{"formula": "orthorhombic Mn2(PO4)Cl", "sg": "Pna21", "xc": "r2SCAN+U", "principal component of the electric field gradient at the phosphorus site [×10²¹ V/m²]": 0.74, "η of the EFG at P": 0.82, "principal component of the electric field gradient at the chlorine site [×10²¹ V/m²]": -7.34, "η of the EFG at Cl": 0.38, "magnitude of e²qQ/h at the Cl site [MHz]": 14.5, "highest NQR transition frequency for Cl [MHz]": 7.42}
{"formula": "orthorhombic GaTa4Te6Se2", "sg": "Imm2", "xc": "r2SCAN+rVV10", "principal component of the electric field gradient at the gallium site [×10²¹ V/m²]": -1.73, "η of the EFG at Ga": 0.51, "magnitude of e²qQ/h at the Ga site [MHz]": 7.16, "highest NQR transition frequency for Ga [MHz]": 3.73, "principal component of the electric field gradient at the selenium site [×10²¹ V/m²]": -2.39, "η of the EFG at Se": 0.14}
{"formula": "monoclinic Bi(TeO3)F", "sg": "P21/m", "xc": "DFT-r2SCAN", "principal component of the electric field gradient at the fluorine site [×10²¹ V/m²]": 10.1, "η of the EFG at F": 0.05}
{"formula": "Cs5IBr4", "sg": "Immm", "xc": "r2SCAN+rVV10", "principal component of the electric field gradient at the iodine site [×10²¹ V/m²]": 2.40, "η of the EFG at I": 0.97, "magnitude of e²qQ/h at the I site [MHz]": 39.9, "highest NQR transition frequency for I [MHz]": 10.6}
{"formula": "Cs4Sc6CCl13", "sg": "I41/amd", "xc": "r2SCAN+rVV10", "principal component of the electric field gradient at the cesium site [×10²¹ V/m²]": 6.02, "η of the EFG at Cs": 0.50, "magnitude of e²qQ/h at the Cs site [MHz]": 0.499, "highest NQR transition frequency for Cs [MHz]": 0.104, "principal component of the electric field gradient at the carbon site [×10²¹ V/m²]": 0.06, "η of the EFG at C": 0.00}
{"formula": "tetragonal La2Pd4AlSi3", "sg": "P-4m2", "xc": "DFT-r2SCAN", "principal component of the electric field gradient at the lanthanum site [×10²¹ V/m²]": 5.38, "η of the EFG at La": 0.50, "magnitude of e²qQ/h at the La site [MHz]": 26.8, "highest NQR transition frequency for La [MHz]": 5.59, "principal component of the electric field gradient at the aluminum site [×10²¹ V/m²]": -1.63, "η of the EFG at Al": 0.00}
{"formula": "hexagonal HfZrTi", "sg": "P-6m2", "xc": "DFT-r2SCAN", "principal component of the electric field gradient at the hafnium site [×10²¹ V/m²]": -5.04, "η of the EFG at Hf": 0.00, "magnitude of e²qQ/h at the Hf site [MHz]": 411, "highest NQR transition frequency for Hf [MHz]": 88.1, "principal component of the electric field gradient at the zirconium site [×10²¹ V/m²]": -3.64, "η of the EFG at Zr": 0.00}
{"formula": "TaNb2MoCo2", "sg": "Fmm2", "xc": "DFT-r2SCAN", "principal component of the electric field gradient at the cobalt site [×10²¹ V/m²]": -1.22, "η of the EFG at Co": 0.98, "magnitude of e²qQ/h at the Co site [MHz]": 12.4, "highest NQR transition frequency for Co [MHz]": 2.39}
{"formula": "tetragonal Ti8AlC4", "sg": "I4/m", "xc": "DFT-r2SCAN", "principal component of the electric field gradient at the aluminum site [×10²¹ V/m²]": 0.79, "η of the EFG at Al": 0.00, "magnitude of e²qQ/h at the Al site [MHz]": 2.79, "highest NQR transition frequency for Al [MHz]": 0.838, "principal component of the electric field gradient at the carbon site [×10²¹ V/m²]": 0.51, "η of the EFG at C": 0.22}
{"formula": "orthorhombic La2CuSnSe5", "sg": "Cmc21", "xc": "r2SCAN+rVV10", "principal component of the electric field gradient at the copper site [×10²¹ V/m²]": 5.12, "η of the EFG at Cu": 0.45, "magnitude of e²qQ/h at the Cu site [MHz]": 27.3, "highest NQR transition frequency for Cu [MHz]": 14.1, "principal component of the electric field gradient at the tin site [×10²¹ V/m²]": -1.81, "η of the EFG at Sn": 0.46}
{"formula": "orthorhombic Ca2MnGaS5", "sg": "Cmc21", "xc": "DFT-r2SCAN", "principal component of the electric field gradient at the manganese site [×10²¹ V/m²]": -3.20, "η of the EFG at Mn": 0.86, "magnitude of e²qQ/h at the Mn site [MHz]": 25.5, "highest NQR transition frequency for Mn [MHz]": 6.90, "principal component of the electric field gradient at the gallium site [×10²¹ V/m²]": -4.22, "η of the EFG at Ga": 0.69}
{"formula": "Sc3SbS", "sg": "C2/c", "xc": "DFT-r2SCAN", "principal component of the electric field gradient at the antimony site [×10²¹ V/m²]": 9.94, "η of the EFG at Sb": 0.21, "magnitude of e²qQ/h at the Sb site [MHz]": 130, "highest NQR transition frequency for Sb [MHz]": 38.8}
{"formula": "orthorhombic Sr2VN3", "sg": "Cmce", "xc": "DFT-r2SCAN", "principal component of the electric field gradient at the vanadium site [×10²¹ V/m²]": 3.35, "η of the EFG at V": 0.47, "magnitude of e²qQ/h at the V site [MHz]": 4.21, "highest NQR transition frequency for V [MHz]": 0.881}
{"formula": "monoclinic TaAsO4", "sg": "Pc", "xc": "DFT-r2SCAN", "principal component of the electric field gradient at the tantalum site [×10²¹ V/m²]": -17.9, "η of the EFG at Ta": 0.43, "magnitude of e²qQ/h at the Ta site [MHz]": 1374, "highest NQR transition frequency for Ta [MHz]": 289, "principal component of the electric field gradient at the arsenic site [×10²¹ V/m²]": -24.1, "η of the EFG at As": 0.07}
{"formula": "orthorhombic Y4C2O", "sg": "Imma", "xc": "DFT-r2SCAN", "principal component of the electric field gradient at the oxygen site [×10²¹ V/m²]": 1.15, "η of the EFG at O": 0.04, "magnitude of e²qQ/h at the O site [MHz]": 0.710, "highest NQR transition frequency for O [MHz]": 0.213}
{"formula": "Mg2Rh2PdZn5", "sg": "P4/mbm", "xc": "DFT-r2SCAN", "principal component of the electric field gradient at the magnesium site [×10²¹ V/m²]": -3.29, "η of the EFG at Mg": 0.78, "magnitude of e²qQ/h at the Mg site [MHz]": 15.8, "highest NQR transition frequency for Mg [MHz]": 4.35, "principal component of the electric field gradient at the rhodium site [×10²¹ V/m²]": -3.93, "η of the EFG at Rh": 0.76}